formula	system	functional	remark	log10 of the ratio of the uptake rate on Cu(111) to that on Si2N2O at 150 °C	log10 of the ratio of the uptake rate on Cu(111) to that on Si2N2O at 250 °C	log10 of the ratio of the uptake rate on Cu(111) to that on Si2N2O at 350 °C
bare Cu(111) versus amorphous Si2N2O with 1.7 NH2, 3.4 OH and 3.4 NH per nm²	initial uptake of (cyclopentadienyl)tris(dimethylamido)hafnium with no inhibitor, precursor gas at 10 Pa	transition-state theory on rev-vdW-DF2//r2SCAN+rVV10 (no better than guessing on published processes)	this method missed its lab check on sticking probabilities; first steps on ideal surfaces, not a film's selectivity; one patch of a glass that a learned potential made; the slab has a lower form; this approach missed its lab check on selectivity; uptake on Cu(111) may be too high	-1.6	-2.3	-2.2